Computed values

Within DFT-r2SCAN, In4RhY5 [P4/mmm, no. 123] (remark: metallic, and in good metals electrons carry most of the heat) is found to have a K/μ of 2.40, a P-wave velocity V_P of 4.00 km s⁻¹, a S-wave velocity V_S of 2.07 km s⁻¹, an average sound velocity of 2.32 km s⁻¹, a Debye temp. of 236 K and a minimum lattice thermal conductivity κ_min of 0.53 W/(m·K). GeSe [Imm2, no. 44] was studied in r2SCAN+rVV10 shifted to the HSE06 gap, where its a-axis refractive index at 589 nm equals 4.20, its n_b(589 nm) equals 4.56 and its refractive index for 589 nm light polarised parallel to the c-axis equals 4.00. Experiment gives GeSe (Pnma) a refractive index of 4.25 (at 589 nm). ZrSc3P3 [P213, no. 198] was studied in DFT-r2SCAN (remark: metallic, and in good metals electrons carry most of the heat), where its K/μ equals 1.90, its P-wave velocity V_P equals 6.79 km s⁻¹, its S-wave velocity V_S equals 3.78 km s⁻¹, its average sound velocity equals 4.21 km s⁻¹, its Debye temp. equals 480 K and its minimum lattice thermal conductivity κ_min equals 1.2 W/(m·K). AlRu2Y2 [Cmce, no. 64] was studied in DFT-r2SCAN, where its V_zz at the Al nucleus equals 4.45 ×10²¹ V/m², its (V_xx − V_yy)/V_zz at the Al site equals 0.93, its magnitude of e²qQ/h at the Al site equals 15.8 MHz and its highest ν_NQR(Al) equals 4.22 MHz. Within r2SCAN+rVV10, Ca5Sb3 [P63/mcm, no. 193] is found to have a total spin moment (SOC included) of 0.92 μB per formula unit. Within DFT-r2SCAN, Zr2HfScO [P4/mmm, no. 123] is found to have a D(E_F) of 0.96 per eV per atom. Within r2SCAN+U, Mg30CuCaO32 [P4/mmm, no. 123] is found to have a Cu–O nearest-neighbor distance of 1.96 Å, a Mg–O nearest-neighbor distance of 2.02 Å and a Ca–O nearest-neighbor distance of 2.22 Å. Within r2SCAN+rVV10, TlCrTe2 [P-3m1] is found to have a 6s orbital population per Tl atom (occupied states) of 1.9, a barycentre of the filled part of the Tl 6s band referenced to the Fermi energy of -5.62 eV, a 6p orbital population per Tl atom (occupied states) of 1.1, a 3d orbital population per Cr atom (occupied states) of 4.8, a barycentre of the filled part of the Cr 3d band referenced to the Fermi energy of -2.48 eV and a 5s orbital population per Te atom (occupied states) of 1.8.